Within LAK, Ga2PdLi (No. 225) (r²SCAN geometry) is found to have a ballistic conductance per area (across the (001) plane) of 0.637 ×10¹⁵ S/m², a ballistic conductance per area (across the (110) plane) of 0.655 ×10¹⁵ S/m² and a ballistic conductance per area (across the (111) plane) of 0.687 ×10¹⁵ S/m².
rutile TiO2 with 1 Ti replaced by Ta and 1 O by N in a supercell of 8 formula units (lowest-energy configuration found, relaxed to zero stress, space group Cm, parent rutile axes with a ≤ b) was studied in PBEsol (remark: the same calculation in PBEsol on the r2SCAN+rVV10 structure missed its lab check), where its optical permittivity along a equals 7.29, its optical permittivity along b equals 7.29 and its optical permittivity along c equals 8.52.
Within rev-vdW-DF2 on r2SCAN+rVV10 geometries, single manganese adatom on a suspended pristine graphene membrane (remark: the same calculation in r2SCAN+rVV10 missed its lab check; may not be converged) is found to have a binding energy (at its deepest site, against the free atom, positive if bound) of 0.20 eV and an energy relative to the free atom (at the transition state for passing through) of 6.88 eV.
ClF3 adsorbed on bare W(110) (coverage 0.88 per nm², reacted: split into Cl (on W) and 3 × F (on W), 3 Cl-F bonds opened) was studied in r2SCAN+rVV10 (remark: this method missed its lab check), where its reactive adsorption energy from the gas (negative if exothermic) equals -13.32 eV.
Within rev-vdW-DF2//r2SCAN+rVV10, the reaction O-H* + SiH3Cl → O-SiH2Cl* + H2 on methylated a-SiO2 (SiOCH model) with 2.8 Si-CH3 and 1.4 OH per nm² (1.45 nm² supercell) (remark: r2SCAN+rVV10 missed its lab check on barriers; one patch of a glass that a learned potential made; the slab may have a lower form) is found to have an activation barrier (from the adsorbed state) of 1.52 eV and a transition-state energy (relative to the separated reactants) of 1.10 eV.
Within rev-vdW-DF2, H2O adsorbed on Rh(111) precovered with 6.0 Cl per nm² (1.01 nm² cell) (remark: this method missed its lab check on clean surfaces) is found to have an adsorption energy (negative if bound) of -0.66 eV and a change in adsorption energy from the clean surface (positive if weaker) of -0.16 eV.
Cl_i in a-In-Ga-Zn-O (In:Ga:Zn = 1:1:2) (EF at the CBM, referenced to ½Cl2) was studied in HSE06 (relaxed in HSE06) (remark: a learned potential made the glass; not checked against measurements), where its standard deviation over sites of the formation energy (charge -1) equals 0.30 eV.
SiClCH3* → CH3* + SiCl* on Co(0001) was studied in rev-vdW-DF2 (remark: this method missed its lab check), where its activation barrier from the adsorbed reactant equals 0.83 eV.
The reaction SiMe2(tBu)(NMe2) → SiMe2(tBu)* + NMe2* (SiMe2(tBu)(NMe2) = (tert-butyl)(dimethylamino)dimethylsilane) on clean (0001) surface of ruthenium (1.01 nm² supercell) was studied in rev-vdW-DF2//r2SCAN+rVV10 (remark: r2SCAN+rVV10 missed its lab check on barriers; a lower path may exist; crowded by its periodic images), where its activation barrier (from the adsorbed state) equals 1.23 eV and its transition-state energy (relative to the separated reactants) equals 0.25 eV.
Within r2SCAN+rVV10, an IrAl(001)/PbTiO3(001)/IrAl(001) capacitor (P4mm film, Ir-terminated electrodes) under short-circuit boundary conditions (16 cation planes thick, ending in TiO2 below and PbO above, CsCl-type IrAl strained to fit the film, abrupt single-domain model, polarized toward the top interface, planes counted from the interface that the polarization points away from) (remark: not checked against measurements; the electrode is strained by up to 8.3%) is found to have a density of states at the Fermi level in cation plane 7 of 7.9e-06 per eV per cation, a density of states at the Fermi level in cation plane 8 of 2.9e-07 per eV per cation, a density of states at the Fermi level in cation plane 9 of 2.7e-06 per eV per cation, a density of states at the Fermi level in cation plane 10 of 6.7e-07 per eV per cation, a density of states at the Fermi level in cation plane 11 of 4.4e-05 per eV per cation and a density of states at the Fermi level in cation plane 12 of 2.6e-05 per eV per cation.
The reaction O-H* + (O)2Hf(NEtMe)2* → (O)3Hf(NEtMe)* + HNEtMe (later ligand exchange; following O-H* + Hf(NEtMe)4 → O-Hf(NEtMe)3* + HNEtMe and then O-H* + O-Hf(NEtMe)3* → (O)2Hf(NEtMe)2* + HNEtMe; the grafted Hf is bonded to two O and one OH of the surface) on α-Al2O3(0001), hydroxylated, 15.3 bridging OH groups/nm² (1.37 nm² surface cell) was studied in ωB97M-V//r2SCAN+rVV10 (remark: r2SCAN+rVV10 missed its lab check on barriers), where its activation barrier equals 0.13 eV, its reverse barrier (from the adsorbed products) equals 1.09 eV and its overall barrier (largest rise from any state to a later one, desorption included) equals 1.08 eV.
An O atom (bonded to 2 Ga and 2 Zn; to 2 Ga and 1 Zn without the defect; 3.64 Å from the defect) at an O vacancy holding one H (charge -1; as H on metal; the missing O was bonded to 1 In, 1 Ga and 1 Zn; nearest metals In at 2.0 Å, Zn at 2.1 Å, Ga at 2.6 Å, Ga at 3.2 Å and Zn at 3.5 Å) in amorphous oxide with a metal composition of In:Ga:Zn = 1:2:1 was studied in HSE06 on r2SCAN geometries (remark: such values missed their lab check; a learned potential made the glass; metals trap two of the electrons, and in HSE06 such forms are almost never as stable as charge +1; includes a lasting rearrangement of the glass), where its quadrupole coupling C_Q of ¹⁷O equals -2.58 MHz.
Within r2SCAN+rVV10, wurtzite AlN with Er on 25% of the cation sites (stress-free, one quasi-random Al36Er12N48 cell) (remark: not checked against measurements) is found to have a lattice constant a of 3.274 Å and a lattice constant c of 5.107 Å.
An ordered monolayer of the amine C18H39N (R-NH2 → RNH2*, R = octadecyl) on uncoated TiN(100) substrate (areal density 3.74 nm⁻², 1-molecule supercell) was studied in optB88-vdW on rev-vdW-DF2 geometries (remark: not checked against measurements), where its reaction energy per molecule (from the uncoated surface and the gas, negative if favourable) equals -2.98 eV.
Within scalar-relativistic r2SCAN, a single gas-phase pair of neutral Ti and Br atoms (minimum-energy electronic state among those found) is found to have a highest occupied orbital energy (1.2 Å apart) of -3.13 eV, a highest occupied orbital energy (1.3 Å apart) of -3.82 eV, a highest occupied orbital energy (1.4 Å apart) of -3.55 eV, a highest occupied orbital energy (1.5 Å apart) of -3.52 eV, a highest occupied orbital energy (1.6 Å apart) of -3.59 eV and a highest occupied orbital energy (1.8 Å apart) of -3.70 eV.
Within HSE06 (partly with r2SCAN force constants) + T-matrix and Boltzmann transport, Sb on Si's site in zinc-blende GeSi (F-43m) (ordered model, charge +1, no free-carrier scattering, 1e20 defects/cm³) (remark: the same calculation in r2SCAN missed its lab check on dopants that give free carriers; the real, disordered material conducts heat much less well) is found to have a lattice thermal conductivity at 300 K (free paths limited by boundaries to 20 nm) of 8.67 W/(m K), a lattice thermal conductivity at 300 K (free paths limited by boundaries to 100 nm) of 18.6 W/(m K) and a lattice thermal conductivity at 300 K (free paths limited by boundaries to 1000 nm) of 32.7 W/(m K).
Within HSE06 on r2SCAN geometries, an In atom (bonded to 6 O; 3.87 Å from the defect) at interstitial H (charge -1; as a hydroxyl; nearest metals Zn at 2.3 Å, Ga at 2.3 Å, In at 2.6 Å, Ga at 2.7 Å and Ga at 3.2 Å) in amorphous InGaZnO4 (remark: such values missed their lab check, which had only other elements; a learned potential made the glass; it may ionize in a larger cell; metals trap two of the electrons, and in HSE06 such forms are almost never as stable as charge +1; includes a lasting rearrangement of the glass) is found to have a quadrupole coupling C_Q of ¹¹⁵In of 228 MHz.
The reaction Si-O + H2O → Si-OH + H-O of one molecule with one Si-O bond in organosilicate glass (SiCOH) in porous form (methyl:Si = 2:3, cell formula Si27C18O45H54) (lowest-lying among such bonds considered) was studied in PBE0-D3(BJ) on r2SCAN+rVV10 geometries (remark: barely checked against measurements; the glass is a bond-switching model; probably about 0.2 eV too low, to judge by coupled cluster on molecules), where its transition-state energy (relative to the free gas and the empty glass) equals 1.05 eV.
Within r2SCAN+rVV10//rev-vdW-DF2, the reaction MoCp(CO)2(NO)* → MoCp(CO)2* + NO* on Mo(110) precovered with 1.7 (Cp) per nm² (surface cell area 1.75 nm²) (remark: the same calculation in rev-vdW-DF2 missed its lab check on clean surfaces' barriers; an adsorbed state may be short-lived; it may split as it lands; the barrier may be too high, as the path starts above the reactants' lowest state) is found to have an activation barrier from the adsorbed reactant of 0.62 eV.
Within rev-vdW-DF2//r2SCAN+rVV10, aniline adsorbed on bare hexagonal La2O3(0001) (molecular adsorption, coverage 0.83 nm⁻²) is found to have an adsorption energy (negative if bound) of -0.95 eV.
Within HSE06 on r2SCAN geometries, an O atom (bonded to 1 Ga and 2 Zn; 2.91 Å from the defect) at an O vacancy holding one H (charge +1; as H on metal; the missing O was bonded to 3 In and 1 Zn; nearest metals Zn at 1.9 Å, In at 2.1 Å, In at 2.5 Å, In at 2.6 Å and Zn at 3.5 Å) in amorphous oxide with a metal composition of In:Ga:Zn = 2:1:1 (remark: such values missed their lab check; a learned potential made the glass; the sign means little, as η is near 1) is found to have a quadrupole coupling C_Q of ¹⁷O of -4.73 MHz.
N occupying the oxygen site in a-In2O3 (in place of an O atom that had three In neighbors at 2.04, 2.05 and 2.10 Å, Fermi level at the bottom of the conduction band, with 1/2 N2 and 1/2 O2 as references) was studied in HSE06 (remark: a learned potential made the glass; not checked against measurements, and a related check on crystals missed; a single hole may be bound too weakly; one site in one model; may include the glass's own relaxation), where its formation energy (charge 0) equals 4.55 eV.
An O atom (of a hydroxyl; neighbours Ga at 1.98 Å (which has 5 O), In at 2.29 Å (5 O), In at 2.57 Å (4 O); H at 0.976 Å; 0.98 Å from the defect) at interstitial H (charge -1; as a hydroxyl; nearest metals Ga at 2.6 Å, Ga at 2.6 Å, In at 2.8 Å, Ga at 3.1 Å and Ga at 3.1 Å) in In-Ga-O in the amorphous phase (In:Ga at. ratio 1:5) was studied in r2SCAN (remark: not checked against measurements; a learned potential made the glass; metals trap two of the electrons, and in HSE06 such forms are almost never as stable as charge +1; without the cell's charged background, about 0.2 eV higher per unit of positive charge; with the core hole its sign may differ), where its initial-state O 1s binding-energy shift (relative to its element's mean in the defect-free film) equals 0.02 eV and its initial-state O 1s binding-energy shift (relative to the same atom without the defect) equals -0.01 eV.
Within ωB97M-V//PBE0-D3(BJ) in PySCF, the gas-phase reaction WOBr4 + SiH4 → W(O)HBr3 + SiH3Br (remark: not checked against measurements) is found to have an activation enthalpy at 298 K (one step, from separated reactants) of 70.0 kJ/mol.